one-shot HSE06 on r2SCAN+rVV10 orbitals and geometries run on a free-standing (110) film of 8 cation layers cut from monoclinic (P21/c) Hf0.5Zr0.5O2, Hf and Zr in alternate planes, at -3% biaxial strain, bare (remark: this method missed its lab check; the k-mesh can miss a band edge) finished: ionisation potential from the bulk valence band maximum at the higher-vacuum-level face = 7.13 eV, ionization energy from the bulk VBM at the surface with the lower vacuum level = 7.06 eV
PBEsol run on (OH + H)/Ge(100)-(2×1) with one pair on every dimer and all pairs oriented alike along the row, band of the Si-O stretch of O bonded to Ge and Si (mixed with the Ge-O stretch of O bonded to Ge and Si; one mode per cell) at the reacting site after the step O-H* + SiMe3(NMe2) → O-SiMe3* + HNMe2, 1.3 nm² per periodic cell (remark: the product may have lower forms) finished: harmonic frequency = 865 cm⁻¹
rev-vdW-DF2 run on Ta(N(CH3)2)5 adsorbed on N-terminated ε-TaN(10-11) (remark: some starts fell apart, so it may be short-lived) finished: longest C–N bond in the adsorbed species = 1.48 Å, longest C–H bond in the adsorbed species = 1.17 Å
PBEsol on r2SCAN+rVV10 geometries run on short-circuited Mo(110)/HfO₂(001)/Mo(110) capacitor with a polar Pca2_1 film, film thickness 8 cation planes, BCC Mo electrodes strained to the film, sharp interfaces, single domain, cubic fluorite reference for P (remark: the same calculation in HSE06 missed its lab check) finished: electron Schottky barrier height with polarization pointing away from the interface = 1.74 eV, Φn (P pointing toward the interface) = 1.95 eV, p-type SBH (polarization away from the interface) = 2.66 eV, EF − EV at the interface that the polarisation points towards = 2.45 eV
LAK on r2SCAN+rVV10 geometries run on 2H-MoTe₂ (space group P63/mmc) with As replacing 2.08% of the Te atoms (5.4×10²⁰ cm⁻³), layered bulk, neutral dopants in a periodic supercell, undoped r2SCAN+rVV10 lattice parameters, without SOC (remark: not checked against measurements) finished: projection of the CBM state onto As = 0.2 %, difference in conduction band edge energy between spin channels (minority minus majority) = 0.009 eV
ωB97M-V//ωB97X-D3(BJ) run on gas-phase dissociative ionization e⁻ + 4-ClC6H4NH2 → C6H6N (SMILES Nc1cc[c]cc1) + Cl⁺ + 2 e⁻, parent molecule: 4-chloroaniline finished: thermochemical reaction threshold ΔE(0 K) = 17.24 eV
ωB97X-D3(BJ) run on gaseous MoOCl(OH)⁺, doublet, cation of: chloro(hydroxo)oxomolybdenum finished: net atomic charge of molybdenum in the Hirshfeld scheme = 1.13 e, q_Hirshfeld(terminal O on central Mo) = -0.17 e, net atomic charge of chlorine in the Hirshfeld scheme = 0.03 e, Hirshfeld charge of the hydroxo ligand = 0.02 e, Hirshfeld spin density on Mo = 0.93, spin population (Hirshfeld) of the terminal oxygen attached to the central molybdenum = -0.01
HSE06-D3(BJ) run on β-Si₃N₄(0001) covered with NH₂ (6.0 nm⁻²) and NH (6.0 nm⁻²), band of the antisymmetric N-H stretch of weakly hydrogen-bonded NH2 bonded to Si (2 modes per cell) at the reacting site before the step N-H* + SiMe3Cl → N-SiMe2Cl* + CH4, 1.5 nm² per periodic cell finished: mean bond length ⟨r⟩ of the stretching bonds = 1.009 Å
harmonic transition-state theory on r2SCAN+rVV10//rev-vdW-DF2 run on cleavage of chlorine from surface-bound Ti(CH₃)Cl₂, with Ti(CH₃)Cl and Cl both staying adsorbed, on C54-TiSi₂(111) terminated by silicon (remark: the same calculation in rev-vdW-DF2 missed its lab check on barriers) finished: log10 of the reverse rate coefficient in s⁻¹ per surface site at 300 °C, for unit coverages of the reacting species = 10.0
dielectric-dependent range-separated hybrid r2SCAN run on Ge substitutional at the Sn site of freestanding single-layer 1T-SnS₂ (remark: a further charge may be stable) finished: stable defect charge q (EF = midgap) = 0.00 e, stable charge state, max. = 2 e, lower limit of the stable charge-state range = -1 e
r2SCAN ΔSCF on r2SCAN+rVV10 geometries run on bare Rh(111), Al atom (in C4H10AlO; bonded to O and C, and to 2 Rh of the surface) of reacted AlMe2(OiPr) (split into C4H10AlO (on Rh) and CH3 (on Rh)), coverage 1.01 per nm² (remark: its lab check passed, but had no case like this; its calibration, in a metal, may not carry over; other products may be lower) finished: Al 2p3/2 core-level binding energy relative to EF (calibrated against one experimental peak) = 72.34 eV
ωB97M-V//ωB97X-D3(BJ) run on the gas-phase dissociative ionization e⁻ + Bi(OMe)3 → Bi(OMe)2⁺ + OCH3 + 2 e⁻ (remark: not checked against measurements) finished: thermochemical reaction threshold ΔE(0 K) = 9.91 eV
r2SCAN run on molecular O₂ trapped interstitially in an amorphous In/Ga/Zn oxide, In:Ga:Zn = 4:1:1, adjacent to a void, where the 0 charge state is a spin-triplet O₂ molecule with one O coordinated to In at 2.49 Å and the other to no cation (remark: a learned potential made the glass; not checked against measurements, and a related check on crystals missed; one site in one model; includes a lasting rearrangement of the glass) finished: Ec − ε(-/0) = 0.39 eV, Ec − ε(2-/-) = 0.33 eV
ωB97M-V/SMD//B3LYP-D4 run on the aqueous cleavage of the Si-O bond of Si(OSiH3)2(CH3)-OSiH3 (a cluster model of a low-k organosilicate) by NH2OH (by its O), 3 further explicit waters, etchant at 1 mol/L, associative path (remark: this method missed its lab check) finished: ΔEel(separated reactants → reactant complex) = -33.5 kJ/mol, electronic energy of the first transition state (Si-O bond formation) relative to the separated reactants = -9.5 kJ/mol, electronic energy of the intermediate (IM, adduct) relative to the separated-reactant asymptote = -25.8 kJ/mol, electronic energy of TS2 (Si-O bond cleavage and H transfer) relative to the separated reactants = 33.1 kJ/mol, Eel(product complex) − Eel(separated reactants) = -11.0 kJ/mol
transition-state theory on HSE06-D3(BJ)//r2SCAN+rVV10 run on a-SiO₂ with a surface OH coverage of 4.1 per nm², reaction O-H* + Ru(EtCp)2 → O-Ru(EtCp)* + EtCpH (Ru(EtCp)2 = bis(ethylcyclopentadienyl)ruthenium) at a full inhibitor layer of CF3COOH (bound by CF3COOH + OH* → C2O2F3* + H2O; 3.4 per nm²), less one molecule per cell,, 1.45 nm² surface unit cell, gas-phase pressure of 10 Pa (remark: not checked against measurements; an unconfirmed saddle; one patch of a glass that a learned potential made; the slab has a lower form; with estimated vibrations) finished: activation energy of the reaction from the adsorbed state, from the local Arrhenius slope at 250 °C = 2.90 eV, log10 of the rate constant from the adsorbed state in s⁻¹ at 250 °C = -16.8, base-10 logarithm of the reverse rate coefficient in s⁻¹ at 250 °C = 7.1, log10 of the reaction probability at 250 °C = -28.5
PBEsol (partly with r2SCAN force constants) + T-matrix and Boltzmann transport run on alpha-Al₂O₃, Hᵢ, charge state -1, free-carrier scattering neglected, directionally averaged (remark: the same calculation in r2SCAN missed its lab check on dopants that give free carriers; the defect's scattering is probably a little low) finished: defect density threshold for 10% suppression of κph at room temperature = 7.3e+19 cm⁻³